With DFT-r2SCAN, we obtain for the point defect Rh_Ga in alpha-GaN (remark: the spin is unsure) a local magnetic moment on the Rh atom in charge state -1, within its PAW sphere of 1.96 Bohr magnetons.
Calculations on the point defect Rh_Mg in B1 MgO with DFT-r2SCAN (remark: the spin is unsure) yield a local magnetic moment on the Rh atom in charge state +2, within its PAW sphere of 0.68 Bohr magnetons, a local magnetic moment on the Rh atom in charge state 0, within its PAW sphere of 0.81 Bohr magnetons and a local magnetic moment on the Rh atom in charge state -1, within its PAW sphere of 1.67 Bohr magnetons.